Computed values

Formula, Space group, System, Functional, Remark, Result
ScAuGe, P63mc, -0.5% biaxial strain in the (0001) plane, PBE, doubtful, N(E) within ~0.2 eV of EF 0.179 states/eV per atom
trigonal CaAl2Ga2 intermetallic, "P-3m1, trigonal", lattice parameters set to CaAl2Si2 values, PBEsol, -, N(E) within ~0.2 eV of EF 0.551 states/eV per atom; direction-averaged ωp 5.368 eV; free-carrier plasma energy in the c direction 5.039 eV; mean ρ0 × λ over crystal directions 11.61 10⁻¹⁶ Ω m²; basal-plane resistivity scaling figure of merit (ρ0λ) 10.87 10⁻¹⁶ Ω m²; out-of-plane (c-axis) ρλ product 13.44 10⁻¹⁶ Ω m²
trigonal Pt2Al3 intermetallic, "P-3m1, trigonal", -, LAK, -, N(E) within ~0.2 eV of EF 0.163 states/eV per atom
In, I4/mmm, -, PW91, -, N(E) within ~0.2 eV of EF 0.441 states/eV per atom; Fermi velocity averaged over the Fermi surface 15.34 10⁵ m/s
sudburyite (palladium antimonide), "P63/mmc, hexagonal", -, PBEsol, -, N(E) within ~0.2 eV of EF 0.439 states/eV per atom; Fermi velocity averaged over the Fermi surface 8.196 10⁵ m/s; direction-averaged ωp 6.785 eV; ab-plane unscreened plasma frequency 6.883 eV; free-carrier plasma energy in the c direction 6.586 eV; mean ρ0 × λ over crystal directions 9.994 10⁻¹⁶ Ω m²
fcc rhodium metal, -, at 20 GPa, WC, -, N(E) within ~0.2 eV of EF 1.145 states/eV per atom; Fermi velocity averaged over the Fermi surface 6.725 10⁵ m/s
rock-salt LaS, Fm-3m, -1.6% biaxial strain in the (001) plane, r2SCAN, -, N(E) within ~0.2 eV of EF 0.539 states/eV per atom; Fermi velocity averaged over the Fermi surface 7.319 10⁵ m/s; direction-averaged ωp 5.941 eV; ab-plane unscreened plasma frequency 6.006 eV; free-carrier plasma energy in the c direction 5.811 eV; mean ρ0 × λ over crystal directions 11.18 10⁻¹⁶ Ω m²
trigonal zirconium tungsten nitride (ZrWN), "P3m1, trigonal", lattice parameters set to TiWN values, PBE, -, N(E) within ~0.2 eV of EF 0.307 states/eV per atom; Fermi velocity averaged over the Fermi surface 6.755 10⁵ m/s